DFT results

Crystal; Case; Functional; Remark; Result
gaseous MoCl2(NCMe)2; name: bis(acetonitrile)dichloromolybdenum; binary-encounter-Bethe (BEB) theory on Hartree-Fock orbitals with an ωB97M-V threshold; "not checked against measurements; Hartree-Fock's electronic state may differ from DFT's"; "peak value of the total electron ionisation cross-section Q_ion 25.0 Å²; electron energy at the ionization cross section maximum 71 eV"
hydroxyl-terminated monoclinic HfO2(-111) with 2.3 terminal and 2.3 bridged OH per nm²; "band of the bend of OH bonded to two Hf (mixed with the bend of CH bonded to two C; the higher in wavenumber of 2 such; one mode per cell) at the reacting site after the step OH* + aniline → NHPh* + H2O, cell area 1.3 nm²"; r²SCAN+rVV10; "such values missed their lab check in r2SCAN+rVV10; the product may have lower forms"; band position (harmonic approximation) 892 1/cm
reaction Ti(C6H6)2* → Ti(cyclo[CCHCHCHCHCH])(C6H6)* + H* on Al-terminated Al3Ti(110); -; harmonic transition-state theory on optB88-vdW//rev-vdW-DF2; "the same calculation in rev-vdW-DF2 missed its lab check on barriers; the barrier may be too low, as DFT didn't follow the whole path"; "200 °C forward rate constant, log10(k/s⁻¹) 6.1; 300 °C forward rate constant, log10(k/s⁻¹) 7.2; 400 °C forward rate constant, log10(k/s⁻¹) 7.9; common logarithm of the rate constant of the back reaction in s⁻¹ per site, at 300 °C and unit coverages 3.0; common logarithm of the reaction probability per molecule striking the surface from the gas at 300 °C -2.6"
[Ti(SO4)(H2O)5]²⁺ dissolved in water; "pentagonal bipyramidal, singlet, ligand bound by 2 sulfuryl O; ligand, in any protonation state: sulfate"; ωB97M-V/SMD//B3LYP-D4 with no outer waters; -; "HOMO eigenvalue -11.449 eV; E(LUMO) (may correspond to a diffuse state) -1.895 eV; continuum solvation free energy ΔG_solv -1138.9 kJ mol⁻¹; dipole moment relative to the centre of mass 29.98 D"